DFT results

Crystal & System & Method & Remark & Initial-state Ga 1s binding-energy shift (relative to its element's mean in the defect-free film) [eV] & Initial-state Ga 1s binding-energy shift (relative to the same atom without the defect) [eV] \\
\hline
a-InGaZnO₄ (low density, 4.75 g/cc) & Ga atom (neighbours O at 1.82, 1.82 and 1.91 Å; H at 1.58 Å; nearest metal Zn at 2.96 Å; 1.58 Å from the defect) at an O vacancy holding one H (charge +1; as H on metal; the missing O was bonded to 1 In, 2 Ga and 1 Zn; nearest metals Ga at 1.9 Å, Ga at 2.2 Å, In at 2.3 Å, Zn at 2.5 Å and Ga at 3.0 Å) & DFT-r2SCAN & not checked against measurements; a learned potential made the glass; without the cell's charged background, about 0.2 eV higher per unit of positive charge; with the core hole its sign may differ & 0.32 & 0.26 \\